{"formula": "CoMoP (100)", "sg": "Pnma", "case": "t_film = 11.5 Å", "xc": "r²SCAN", "surface energy [J/m²]": 3.09}
{"formula": "HfV3C4", "sg": "R-3m", "xc": "r²SCAN", "formation energy [eV per atom]": -0.65}
{"formula": "AgLaBaO₄", "sg": "I4mm", "xc": "SevenNet-l3i5 (machine-learned potential)", "volume [Å³ per atom]": 16.2}
{"formula": "LaIrIn4", "sg": "Pmma", "case": "(001) surface, 22.3 Å film", "xc": "vdW-DF-C09", "remark": "doubtful: it includes the strain energy of another functional's geometry", "surface energy [J/m²]": 1.15}
{"formula": "kotulskite (palladium monotelluride)", "case": "(101̄0) slab, t_film = 3.6 Å", "xc": "rev-vdW-DF2", "surface energy [J/m²]": 0.57}
{"formula": "BiCu₂Pd₉", "sg": "P4/mmm", "case": "neutral Pd vacancy (V(Pd)) (site 2 of 4), periodic cell with 24 atoms", "xc": "HSE", "density of states within about 0.4 eV of the Fermi level [states/eV per atom]": 0.471}
{"formula": "Si₇C₃", "sg": "Cm", "case": "Bi-on-Si substitution (Bi(Si)) (site 4 of 7), on 1 of 21 sublattice sites", "xc": "LDA", "density of states within about 0.4 eV of the Fermi level [states/eV per atom]": 0.127}
{"formula": "SnNiBaGe₂ (100)", "sg": "I4mm", "case": "t_film = 9.1 Å", "xc": "GGA-PBEsol", "work function [eV]": 3.54}
{"formula": "FeCrLaP₂", "sg": "I4̄m2", "case": "vanadium-on-Cr substitution, on 1 of 5 sublattice sites", "xc": "HSE", "density of states within about 0.4 eV of the Fermi level [states/eV per atom]": 0.301, "spin polarisation near the Fermi level [%]": -5.00, "net spin moment of the cell [μB]": 18.92, "largest spin moment on one atom [μB]": 2.160}
{"formula": "CoK₂F₆", "sg": "Fm3̄m", "xc": "r²SCAN", "volume [Å³ per atom]": 15.0}
{"formula": "Ba2SrV2O8", "sg": "R-3m", "case": "neutral O vacancy (2-fold site), 26-atom cell", "xc": "r²SCAN0", "remark": "doubtful: the cell's symmetry or starting geometry may have kept it from a lower structure", "computed widest gap near the Fermi level [eV]": 3.234, "computed gap between filled and empty levels [eV]": 3.234}
{"formula": "YSc4", "sg": "C2/m", "case": "neutral Sc-on-Y antisite, 30-atom cell", "xc": "HSE", "density of states within about 0.4 eV of the Fermi level [states/eV per atom]": 1.443}